With PBE+D3(BJ), we obtain for WReSe₄ (P6̄m2) a net magnetic moment of 0.06 μB/atom.
Calculations on Sr₂CrCoO₆ (P4/mmm) with LAK yield a net magnetic moment of 0.46 μB/atom.
Calculations on AsFe₂SbO₆ (R3m) with GGA-PBEsol (remark: not the ground state) yield a net magnetic moment of 0.99 μB/atom.
With GGA-PBE, we obtain for a two-dimensional crystal of Cr₃CoS₄Br₄ (uniaxial Δa/a0 = +1.2%, with a the shortest lattice vector) a net magnetic moment of 0.75 μB/atom.
Calculations on WMo2VS8 (P3m1) (+3% biaxial strain in the (0001) plane) with PBE+D3(BJ) yield a net magnetic moment of 0.06 μB/atom.
With r²SCAN, we obtain for a two-dimensional crystal of VSnSe₄ (remark: doubtful) a net magnetic moment of 0.16 μB/atom.
With GGA-PBE, we obtain for Y₄CoPt₆Ga₆ (Im3̄m) a net magnetic moment of 0.00 μB/atom.
In the lab, Ni (Fm-3m) shows a saturation moment per atom of 0.616 μB (extrapolated to 0 K). Calculations on fcc Ni with r²SCAN yield a net magnetic moment of 0.68 μB/atom.